DFT results

* Bi3SbTe6 in #160, (001) biaxial strain, ε∥ = +1%, ε⊥ = 0: PBE+D3(BJ) energy relative to the unstrained cell 1.801 meV/atom, mean in-plane stress, positive in tension 0.887 GPa